amorphous Ga-Zn oxide (Ga:Zn = 2:1), H on metal at an O vacancy holding one H (charge +1) | LAK on r²SCAN geometries (remark: such values missed their lab check, which had only other elements; a learned potential made the glass; some sites include a lasting rearrangement of the glass) | mean magnitude of the ²H quadrupolar coupling constant C_Q over 25 sites 0.075 MHz | ²H quadrupole coupling e²qQ/h (C_Q), smallest magnitude among 25 sites 0.055 MHz | largest absolute ²H quadrupole coupling constant C_Q among 25 sites 0.099 MHz | site-to-site variation in the absolute ²H quadrupole coupling constant C_Q (1σ, 25 sites) 0.009 MHz | size of the quadrupole coupling C_Q of ²H, mean over the 6 sites where it's bonded to 1 Ga 0.074 MHz | size of the quadrupole coupling C_Q of ²H, mean over the 8 sites where it's bonded to 2 Ga 0.073 MHz
bare a-Al2O3 surface, surface Al atom (bonded to 5 O, and to F of the adsorbate; 0.9 Å below the adsorbate-free surface's top heavy atom) beside reacted WF6 (split into F5W (on Al and O) and F (on Al)), adsorbate coverage of 0.90 per nm² | HSE06 ΔSCF on r²SCAN+rVV10 geometries (remark: its lab check passed, but had no case like this; one small patch, and a learned potential made the glass; other products may be lower) | Al 2p3/2 binding energy shift relative to the substrate peak 0.87 eV
wurtzite aluminium nitride [P63mc], C_{N}–Ca_{Al} complex, charge 0, atom: Al with 3 N at 1.86 to 1.88 Å and 1 C at 1.94 Å, 1.9 Å from the defect | PBEsol ΔSCF on r²SCAN geometries (remark: such values missed their lab check, which had only other elements) | binding-energy shift of the Al 2p photoemission peak from its position in the defect-free material -0.31 eV
GaF3 bulk [R-3c], etch reaction GaF3(s) + 2 PEt3(g) → GaF3(PEt3)2(g) | ωB97M-V//r²SCAN+rVV10 (remark: only r2SCAN+rVV10 has a lab check's verdict) | net reaction energy per atom removed 0.18 eV
a-InGaZnO (In:Ga:Zn = 1:3:2), O atom (bonded to 1 Ga and 3 Zn; 2.88 Å from the defect) at an O vacancy with one H 2.6 Å away (charge -1; as H on metal; the missing O was bonded to 1 Ga and 3 Zn; the metals nearest to the vacant site are Ga at 1.5 Å, Zn at 1.7 Å, Zn at 1.8 Å, Zn at 3.0 Å and Ga at 3.3 Å) | r²SCAN (remark: such values missed their lab check; a learned potential made the glass; metals trap two of the electrons, and in HSE06 such forms are almost never as stable as charge +1) | electric quadrupole coupling constant C_Q of the O-17 nucleus 4.00 MHz | ηQ 0.77
a-InGaZnO (In:Ga:Zn = 2:1:1), In atom (bonded to 6 O; 3.56 Å from the defect) at an O vacancy (charge +2; the missing O was bonded to 3 In and 1 Ga; nearest metals In at 2.2 Å, In at 2.3 Å, Ga at 2.4 Å, In at 2.5 Å and In at 3.3 Å) | LAK on r²SCAN geometries (remark: such values missed their lab check, which had only other elements; a learned potential made the glass; the sign means little, as η is near 1) | C_Q(¹¹⁵In) 222 MHz
Ti(CH3CH(CH3)O)4 adsorbed on Si-terminated C54-TiSi2(111) precovered with 2.8 CH3CH(CH3)O per nm², surface cell area 1.82 nm² | optB88-vdW//rev-vdW-DF2 (remark: the same calculation in rev-vdW-DF2 missed its lab check on clean surfaces; the surface itself rearranges; the search may have missed a lower arrangement of the layer; the clean surface was searched harder than the layer; it binds differently on the clean surface) | weakening of adsorption relative to the clean surface (positive if weaker) 0.77 eV
non-crystalline In-Zn oxide of metal composition In:Zn = 2:1, O atom (of a hydroxyl; neighbours Zn at 2.05 Å (which has 5 O), In at 2.20 Å (6 O); H at 0.969 Å; 0.97 Å from the defect) at interstitial H (charge +1; as a hydroxyl; nearest metals Zn at 2.4 Å, In at 2.6 Å, In at 2.8 Å, In at 2.8 Å and In at 3.4 Å) | r²SCAN ΔSCF (remark: a learned potential made the glass; includes a lasting rearrangement of the glass; without the cell's charged background, about 0.2 eV higher per unit of positive charge) | O 1s binding energy relative to the average for oxygen in the defect-free film 1.40 eV
elementary step CH3CH(CH3)OH* → CH3CH(CH3)O* + H* on CH2CHCH2-covered Ru(0001) with 2.9 preadsorbed CH2CHCH2 per nm², surface cell area 1.02 nm² | r²SCAN+rVV10//rev-vdW-DF2 (remark: the same calculation in rev-vdW-DF2 missed its lab check on clean surfaces' barriers; any barrier to entering the layer is left out) | Ea,app (from the gas-phase reactant) -0.36 eV
amorphous In-Ga-Zn oxide (In:Ga:Zn = 1:1:4), Zn atom (bonded to 4 O; 3.12 Å from the defect) at interstitial H (charge +1; as a hydroxyl; nearest metals Zn at 2.3 Å, Ga at 2.6 Å, Ga at 2.7 Å, In at 2.9 Å and Zn at 2.9 Å) | LAK on r²SCAN geometries (remark: such values missed their lab check; a learned potential made the glass) | ⁶⁷Zn quadrupole coupling constant (C_Q) -17.6 MHz
Al substituting for Mo at the coincidence interface of tetragonal MoSi2(110) with N-terminated TiN(111), interfacial solute density of one atom per 0.71 nm², 4:9 surface cells in coincidence at 0.1°, TiN side strained by 0.9% and 0.6% | RPBE (remark: the same calculation in r2SCAN missed its lab check; an idealized interface, with no sites tried inside the TiN; a lower, rearranged form isn't counted; the fracture surfaces are metastable) | Rice-Wang change in work of separation per solute atom, solute on the MoSi2 fracture surface (negative if embrittling) -1.11 eV
the reaction SiH2Br2* → SiHBr2* + H* on Mo/Si-terminated tetragonal MoSi2(110) | RPBE//rev-vdW-DF2 (remark: not checked against measurements) | reaction energy with each species adsorbed separately -0.03 eV
SiH3SiH2 adsorbate on Co/Si-terminated CoSi(100) with a preadsorbed Me-amd density of 3.2 nm⁻², 1.56 nm² cell, Me-amd: N,N'-dimethylacetamidinate | rev-vdW-DF2 (remark: the layer has a lower arrangement that the search missed) | shortest Si–Co bond length between adsorbate and surface 2.25 angstrom | minimum Si-Si bond length between adsorbate and surface 2.70 angstrom | shortest H–Co bond length between adsorbate and surface 1.54 angstrom | max. Si-H bond length (adsorbate) 1.80 angstrom | Si-Si bond length of the adsorbed species 2.37 angstrom
hexagonal boron nitride, Cu_{i} center | r²SCAN+rVV10 with HSE06 band edges (remark: a lower state may be missing) | highest thermodynamically stable charge state 1 e | lowest stable defect charge state -1 e
gaseous Mn(C5H5)(C3F4)(CO)2 (C3F4 has SMILES FC(F)=C=C(F)F), of the crystal in space group P-1, Z = 2 (primitive cell) | rev-vdW-DF2 | dipole moment 5.29 D | harmonic wavenumber of the lowest-frequency vibrational mode 17 cm⁻¹ | average length of the Mn–C bonds 2.040 angstrom
m-zirconium(IV) oxide, Sc_{Zr}–Vac_{O} complex, charge 0, spin 1/2, on the O site with 3 Zr at a mean 2.09 Å, about C1 symmetry, nucleus: O with 4 Zr at 2.16 to 2.28 Å, 2.21 Å from the atom with the most spin | PBEsol on HSE06 geometries | a_iso(¹⁷O) -5.13 MHz | anisotropic part b of the ¹⁷O hyperfine interaction (A∥ = a_iso + 2b) -1.34 MHz | ¹⁷O nuclear quadrupole coupling e²Qq/h -0.53 MHz | net spin within the atom's Voronoi cell 0.010 electrons
reactant complex of the gas-phase protolysis CuI + (CH3)3CNH2 → Cu((CH3)3CNH) + HI, spin singlet | r²SCAN-D4//ωB97X-D3(BJ) (remark: not checked against measurements) | H_rel (298 K, separated reactants as zero) -187.9 kJ/mol
amorphous In-Ga-Zn oxide (In:Ga:Zn = 3:2:1), O atom (bonded to 1 In and 2 Zn at 1.89 to 2.00 Å), defect-free, quenched sample 8 | r²SCAN (remark: such values missed their lab check; a learned potential made the glass; the sign means little, as η is near 1) | electric quadrupole coupling constant C_Q of the O-17 nucleus 4.39 MHz | ηQ 0.96
bare Rh(111), band of the C-C stretch of CH bonded to two C and Co (mixed with the bend of CH bonded to two C and Co; the higher in wavenumber of 2 such; 2 modes per cell) at the reacting site after the step CoCp(CO)2 → Co(C5H5)(CO)* + CO*, 1.0 nm² cell | rev-vdW-DF2 (remark: such values missed their lab check in r2SCAN+rVV10; the product may have lower forms) | intensity-weighted mean harmonic frequency 1336 cm⁻¹
a-InGaZnO (In:Ga:Zn = 2:3:1), O atom (bonded to 1 In, 1 Ga and 1 Zn; 2.83 Å from the defect) at interstitial H (charge -1; as H on metal; nearest metals Ga at 1.7 Å, Zn at 1.7 Å, Ga at 2.5 Å, In at 3.5 Å and In at 3.6 Å) | LAK on r²SCAN geometries (remark: such values missed their lab check; a learned potential made the glass; usually not the lowest form at this charge; includes a lasting rearrangement of the glass) | electric quadrupole coupling constant C_Q of the O-17 nucleus -5.58 MHz
ZrSiO4 with an amorphous structure, one H2O molecule, at one cell's bottleneck, in a ring of 4 Zr, 3 Si and 7 O atoms, centred 2.29 Å from the nearest atom of the undisturbed glass, closest contact H to O 1.90 Å | r²SCAN+rVV10 (remark: a learned potential made the glass; for the intact gas, which may also react with the glass) | jump length across the barrier 2.8 angstrom | maximum net displacement of a glass atom in the jump over the barrier 1.4 angstrom | single-hop migration barrier from the shallower site (coarser settings) 0.35 eV | saddle-point energy of that single hop relative to its lower-energy endpoint (lower-precision settings) 0.86 eV
Ni_5 on TiN(111):F, with F in all sites of the next N layer, lowest-lying isomer found, unreacted with the support | r²SCAN+rVV10 (remark: this method missed its lab check; a larger cell may hold a lower, longer shape; rests on an intact structure that is metastable against reacting with the surface; an idealized termination) | per-atom dissociation energy of the supported cluster into isolated adatoms 1.17 eV | detachment energy of one atom to an isolated adatom 1.67 eV | energy per atom relative to the bulk metal 2.45 eV | per-atom atomisation energy of the adsorbed cluster into gas-phase atoms, leaving the clean slab 2.40 eV | dissociation energy into adsorbed 3-atom and 2-atom clusters 3.50 eV
a Ga vacancy near the interface of Al2SiO5 on GaN(0001), 6.1 Å into the GaN from interface 1, the Ga face, (0001), of GaN against Al2SiO5, at a site bonded to 4 N | HSE06 (remark: one site in one model; this method missed its lab check) | isotropic 14N hyperfine splitting constant of the atom bearing the most spin density, in the -2 charge state 37.0 MHz
Cl-for-O substitution in amorphous In-Zn oxide with 1 In to every 3 Zn, original O-site coordination: 1 Zn + 3 In at 2.02, 2.11, 2.11 and 2.45 Å, respectively | r²SCAN (remark: a learned potential made the glass; not checked against measurements; one site in one model) | Fermi level, counted upwards from the conduction band minimum, at which the ion takes two electrons and parts into a neutral O vacancy and a distant ion (charge +1) 0.88 eV
Al1 As4 In3 [P-43m], Pt_{Al} center, ordered alloy | r²SCAN+rVV10 | Bader charge of the Pt atom in charge state +2 -0.31 e
wurtzite GaN [P63mc], Cr on Ga's site, charge -1, spin 2, about C3v symmetry, nucleus: Ga with 4 N at 1.91 to 1.96 Å, 3.19 Å from the atom with the most spin, mean of 3 alike | r²SCAN on HSE06 geometries | ⁶⁹Ga nuclear quadrupole coupling eQV_zz/h -8.27 MHz | net spin within the atom's Voronoi cell 0.005 electrons
OH-terminated amorphous InGaZnO4 (6.9 OH nm⁻²), band of the bend of OH bonded to Ga and Si (the lower in wavenumber of 2 such; one mode per cell) at the reacting site after the step O-SiH2(NHtBu)* + H2O → O-SiH2(OH)* + tBuNH2 (earlier: SiH2(NHtBu)2 binds at O-H and loses NHtBu as tBuNH2), cell area 1.2 nm² | r²SCAN+rVV10 (remark: not checked against measurements; one small patch, and a learned potential made the glass; the product may have lower forms; less sure, as it couples to atoms that were held) | integrated IR absorption intensity per cell, polarised along the surface normal 0.9 km/mol
Si3H8* → SiH3SiH2* + SiH3* step on Si-terminated CoSi2(111) already holding 6.3 CH2CHCH2* per nm², surface cell area 1.12 nm² | optB88-vdW//rev-vdW-DF2 (remark: not checked against measurements; the surface itself rearranges; the layer rearranges into a higher form than its reference, and a lower one may exist; the search may have missed a lower arrangement of the layer) | reaction energy with each species adsorbed separately 1.24 eV
bare tetragonal SrTiO3(001), SrO-ended, after 9.9 O per nm² were each replaced by 2 F, removal of one surface atom as TiF4(g), 1.21 nm² surface cell | RPBE//r²SCAN+rVV10 (remark: not checked against measurements; a rebuilt layer, which a real surface needn't reach; an upper bound) | energy cost of removal at the easiest site found, with any ligands abstracted from the surface 5.05 eV
interstitial H near the interface of amorphous SiO2 on β-Ga2O3(-201), 1.6 Å into the amorphous SiO2 from interface 2, bonded to 1 O at charge +1, bonded to 1 Ga at charge -1 | HSE06 (remark: one site in one model; a metastable level; the H stays a proton, with its electrons on the stack's own atoms; this method missed its lab check) | (0/-1) trap energy level above the β-Ga2O3 valence band (ET − EV) 1.96 eV | transition level below conduction band of β-Ga2O3 (0/-1) 2.23 eV | Et − Ev (0/-1), a-SiO2 2.37 eV | (0/-1) charge transition level below the CBM of amorphous SiO2 5.11 eV
bulk CuCl [F-43m], etch reaction CuCl(s) + HNMe2(g) → Cu(NMe2)(g) + HCl(g) | rev-vdW-DF2//r²SCAN+rVV10 (remark: only r2SCAN+rVV10 has a lab check's verdict) | net reaction energy per atom removed 3.48 eV
3C-SiC(001)-2×1 with H on all other surface sites, reaction H(g) + CH3* → CH4(g) (abstraction by a radical) at a surface Si atom, H* on an Si next to the site, 1.52 nm² cell | r²SCAN+rVV10 (remark: not checked against measurements; the surface has already gained unpaired spins) | pre-reaction adsorption energy, negative when bound -0.68 eV